First-principles data

* (001)-oriented Cu5Al surface (P2/m), 19.0 Å film: GGA-PBE γ_surf 1.36 J/m2
* Sn5SeTe4 (R-3m), (11-20) surface, 6.6 Å film: r²SCAN (remark: doubtful: it includes the strain energy of another functional's geometry) γ_surf 0.43 J/m2
* rock-salt SnSb (Fm-3m), (110) surface, 17.2 Å film: GGA-PBEsol γ_surf 0.50 J/m2
* (101)-oriented PtAu surface (P4/mmm), 6.4 Å film: GGA-PBEsol γ_surf 1.67 J/m2
* (11-20)-oriented lutetium orthoaluminate surface (R3c), 5.2 Å film: PBE+D4 (remark: doubtful: it includes the strain energy of another functional's geometry) γ_surf 1.54 J/m2
* (110)-oriented Li3Ag2 surface (P4/mmm), 8.9 Å film: PET-OMAD-S (machine-learned potential) γ_surf 0.63 J/m2
* (100)-oriented ScInN2 surface (C2/m), 13.6 Å film: PET-OMat-S (machine-learned potential) γ_surf 0.84 J/m2
* (111)-oriented gamma′-TaCo3 surface, 6.2 Å film: GGA-PBEsol γ_surf 3.13 J/m2
* (010)-oriented Hg2ZnTe3 surface (Imm2), 20.6 Å film: PBE+D3 γ_surf 0.35 J/m2
* GeSi2N4 (P21/m), (010) surface, 4.4 Å film: revPBE (remark: doubtful: it includes the strain energy of another functional's geometry) γ_surf 2.32 J/m2
* (001)-oriented yttrium orthoniobate surface (P2/c), 7.9 Å film: MACE-MPA-0+D3(BJ) (machine-learned potential) (remark: doubtful: the cells may differ in a second way, such as a distortion that only some of them made, so their differences needn't come from the stated change) γ_surf 1.12 J/m2
* KCdSb (P4/nmm), (100) surface, 11.9 Å film: SevenNet-l3i5 (machine-learned potential) γ_surf 0.23 J/m2